Calculated properties

| formula | symmetry | case | theory | remark | highest zone-center phonon frequency [cm-1] |
|---|---|---|---|---|---|
| TiRhPtCu | Pmmm | - | HSE06 hybrid DFT | without LO-TO splitting | 235 |
| bromoform (CHBr<sub>3</sub>) | P6<sub>3</sub> | under 4.5 GPa pressure | DFT-LDA | without LO-TO splitting | 3136 |
| ZnSc<sub>2</sub>GeN<sub>4</sub> | I-42m | - | DFT (PBEsol) | without LO-TO splitting | 695 |
| Ca<sub>3</sub>Nb<sub>2</sub>O<sub>8</sub> | R-3m | - | MACE-MPA-0 (machine-learned potential) | without LO-TO splitting | 879 |
| CoCu6 | C2/m | - | DFT (PBEsol) | without LO-TO splitting | 272 |
| MgPbZnSe<sub>3</sub> | P3m1 | - | PET-OMat-S (machine-learned potential) | without LO-TO splitting | 243 |
| VNi<sub>2</sub>Al | P4/mmm | - | r2SCAN meta-GGA | without LO-TO splitting | 340 |
| Ca<sub>4</sub>Zr<sub>3</sub>O<sub>10</sub> | I4/mmm | - | MACE-MPA-0 (machine-learned potential) | without LO-TO splitting | 793 |
| SrAg<sub>2</sub>Ga<sub>3</sub> | P6/mmm | - | PET-OMat-S (machine-learned potential) | without LO-TO splitting | 190 |
| Rb2Se5 | C2/m | - | DFT (PBEsol) | without LO-TO splitting | 247 |
| Ni<sub>5</sub>Cu<sub>2</sub> | Immm | - | EAM (force field) | without LO-TO splitting | 302 |
| Nb<sub>9</sub>S<sub>8</sub> | P1 | - | PET-OMat-S (machine-learned potential) | without LO-TO splitting | 353 |
| Nb<sub>5</sub>Mn<sub>4</sub>Cu | P4/mmm | - | MACE-MPA-0 (machine-learned potential) | without LO-TO splitting | 261 |
| MnAuF<sub>6</sub> | R-3 | - | MACE-MPA-0 (machine-learned potential) | doubtful: it relaxed to a cell whose proportions differ from the given one's by over 8%; without LO-TO splitting | 451 |
| NaLaZr<sub>2</sub>O<sub>6</sub> | Pmn2<sub>1</sub> | - | MACE-MPA-0 (machine-learned potential) | without LO-TO splitting | 715 |
| TiTa2VC4 | R3m | - | PET-OMAD-S (machine-learned potential) | without LO-TO splitting | 710 |
| InGa3S4 | R3m | - | PET-OMAD-S+D3(BJ) (machine-learned potential) | without LO-TO splitting | 353 |
| Zr<sub>2</sub>WAl | P4/mmm | - | PET-MAD-S 1.6 (machine-learned potential) | without LO-TO splitting | 268 |
| Hg7Se5Te2 | R3m | - | MACE-MPA-0 (machine-learned potential) | without LO-TO splitting | 157 |
| K<sub>2</sub>CuCoH<sub>6</sub> | P-3m1 | - | HSE06 hybrid DFT | without LO-TO splitting | 1728 |
| Fe<sub>2</sub>AuNi<sub>4</sub> | Imm2 | - | PET-OMat-S (machine-learned potential) | without LO-TO splitting | 260 |
| Sn<sub>3</sub>Sb | I-42d | - | SevenNet-0 (machine-learned potential) | without LO-TO splitting | 110 |
| TiNb<sub>2</sub>Ru<sub>4</sub>Al | R-3m | - | HSE06 hybrid DFT | without LO-TO splitting | 311 |
| MgCd3Se3Te | P3m1 | - | PET-OMAD-S+D3(BJ) (machine-learned potential) | without LO-TO splitting | 288 |
| Mn<sub>2</sub>Pt<sub>3</sub>Au<sub>3</sub> | Pmmm | - | HSE06 hybrid DFT | without LO-TO splitting | 190 |
| Cu<sub>2</sub>CdIn<sub>2</sub>Se<sub>5</sub> | Cm | - | DFT (PBEsol) | without LO-TO splitting | 222 |
| NaSnCl3 | Cm | - | DFT (PBEsol) | without LO-TO splitting | 200 |
| SrPt<sub>2</sub>Zn<sub>3</sub> | C2/m | - | PET-OMat-S (machine-learned potential) | without LO-TO splitting | 214 |
| VWSi2C4 | P3m1 | - | PET-OMAD-S (machine-learned potential) | without LO-TO splitting | 795 |
| Zr3Si5C8 | P3m1 | - | SevenNet-l3i5 (machine-learned potential) | without LO-TO splitting | 834 |
| MoTi5ZrN7 | R3m | - | SevenNet-l3i5 (machine-learned potential) | without LO-TO splitting | 582 |
| ScRuCuSn | F-43m | - | PET-OMat-S (machine-learned potential) | without LO-TO splitting | 227 |